First-principles data

Task: estimate the r2SCAN result for ordered GaAs₀.₄Sb₀.₆ in Imm2.
Answer: lowest optical-branch frequency at the BZ center (negative for an imaginary mode) 53.77 1/cm, mean phonon thermal conductivity κph at a temperature of 300 K 20.55 W/mK and mean κ_lat of the monoisotopic crystal at T = 300 K 20.92 W/mK

Task: estimate the CHGNet 0.3.0 (machine-learned potential) result for CuInSSe in I2₁2₁2₁ (uniaxial [001] strain of -2.25%, laterally clamped).
Answer: lowest optical-branch frequency at the BZ center (negative for an imaginary mode) 30.80 1/cm

Task: estimate the r2SCAN result for SiC in P3m1 (+3% axial strain in the [112̄0] direction).
Answer: lowest optical-branch frequency at the BZ center (negative for an imaginary mode) 169.3 1/cm

Task: estimate the PET-OMat-S (machine-learned potential) result for ordered MgS₀.₂₅Te₀.₇₅ in R3m.
Answer: lowest optical-branch frequency at the BZ center (negative for an imaginary mode) 29.58 1/cm

Q: What does GFN1-xTB (tight binding) give for ordered Sn₀.₆Si₀.₃Ge₀.₁ in R3m (pressurized to 6 GPa)?
A: The lowest optical-branch frequency at the BZ center (negative for an imaginary mode) is -35.43 1/cm.

Task: estimate the PET-MAD-S 1.6 (machine-learned potential) result for SrMg₂S₃ in P3̄m1.
Answer: lowest optical-branch frequency at the BZ center (negative for an imaginary mode) 107.6 1/cm, mean phonon thermal conductivity κph at a temperature of 300 K 3.881 W/mK, lattice thermal conductivity perpendicular to the c axis at 300 K 4.314 W/mK, lattice thermal conductivity parallel to c (300 K) 3.014 W/mK and mean κ_lat of the monoisotopic crystal at T = 300 K 3.938 W/mK

Q: What does PBEsol give for Sr₂Zn in I4/mmm?
A: The lowest optical-branch frequency at the BZ center (negative for an imaginary mode) is 75.67 1/cm, the basal-plane resistivity due to electron-phonon scattering at 300 K is 20.50 μΩ cm, the c-axis ρe-ph at 300 K is 20.58 μΩ cm, the EPC constant λ is 0.252 and the 300 K electron mean free path is 10.14 nm.

Task: estimate the PBEsol result for Mo₄ZnAlC₂ in P6̄m2.
Answer: lowest optical-branch frequency at the BZ center (negative for an imaginary mode) 76.90 1/cm, basal-plane resistivity due to electron-phonon scattering at 300 K 13.29 μΩ cm, c-axis ρe-ph at 300 K 57.12 μΩ cm, EPC constant λ 0.343 and 300 K electron mean free path 7.000 nm

Q: What does PBEsol give for LaNbO₄ in I4₁/a (+1.5% axial strain in the [001] direction)?
A: The lowest optical-branch frequency at the BZ center (negative for an imaginary mode) is 75.72 1/cm, the mean clamped-ion dielectric constant is 4.733, the orientationally averaged refractive index in the long-wavelength limit is 2.176 and the signed birefringence (nε − nω) is -0.046.
When unstrained LaNbO4 (C2/c) is measured, the refractive index is 2.2 (at 589 nm, greatest principal value).

Task: estimate the r2SCAN result for Fr2ZnF5 in P4/mmm (+2% uniaxial strain along [110]).
Answer: lowest optical-branch frequency at the BZ center (negative for an imaginary mode) 42.61 1/cm

Task: estimate the HISS+SOC result for RbCa₂O₆At in R3̄.
Answer: lowest optical-branch frequency at the BZ center (negative for an imaginary mode) 65.17 1/cm

Task: estimate the PBEsol result for ZrNb₅ in Cmmm (pressurized to 7.5 GPa).
Answer: lowest optical-branch frequency at the BZ center (negative for an imaginary mode) 100.9 1/cm

Q: What does HSEsol give for scheelite-type YVO₄?
A: The lowest optical-branch frequency at the BZ center (negative for an imaginary mode) is 155.8 1/cm.

Task: estimate the HSE06 result for YCo2Ge2 in I4/mmm (+3% biaxial strain in the (001) plane, other dimensions held).
Answer: lowest optical-branch frequency at the BZ center (negative for an imaginary mode) 130.3 1/cm

Task: estimate the r2SCAN result for ordered Cd₀.₂₅Mg₀.₇₅Te in Pmm2.
Answer: lowest optical-branch frequency at the BZ center (negative for an imaginary mode) 38.26 1/cm

Q: What does SevenNet-0 (machine-learned potential) give for SrSnH₆ in Fm3̄m?
A: The lowest optical-branch frequency at the BZ center (negative for an imaginary mode) is -300.0 1/cm.

Task: estimate the PBEsol result for B2 PdAl in Pm3̄m ([110], [001] shear strain component = +3.38%).
Answer: lowest optical-branch frequency at the BZ center (negative for an imaginary mode) 215.9 1/cm

Task: estimate the HSE06 result for HfPdGa in P6̄m2.
Answer: lowest optical-branch frequency at the BZ center (negative for an imaginary mode) 94.48 1/cm

Q: What does vdW-DF3-opt1 give for CuHg₂InTe₄ in Cm?
A: The lowest optical-branch frequency at the BZ center (negative for an imaginary mode) is 15.65 1/cm.

Task: estimate the HSE06 result for WFe2 in Fd-3m.
Answer: lowest optical-branch frequency at the BZ center (negative for an imaginary mode) 140.0 1/cm

Q: What does HSE06 give for CoNiSn4 in R-3m?
A: The lowest optical-branch frequency at the BZ center (negative for an imaginary mode) is 79.77 1/cm.

Task: estimate the PBEsol result for ordered In₀.₅Al₀.₅S in Pnma.
Answer: lowest optical-branch frequency at the BZ center (negative for an imaginary mode) 29.99 1/cm

Q: What does HSE06 give for ordered Zr₂Ge₀.₅Si₀.₅ in I422 ((100)-plane biaxial strain: -3%)?
A: The lowest optical-branch frequency at the BZ center (negative for an imaginary mode) is 139.2 1/cm.

Task: estimate the vdW-DF2 result for chalcopyrite ZnSnAs₂ in I4̄2d (uniaxial [001] strain of -2.4%, laterally clamped) (remark: doubtful: differences from other cells or methods may come from unequal k-meshes, smearings or other settings).
Answer: lowest optical-branch frequency at the BZ center (negative for an imaginary mode) 52.72 1/cm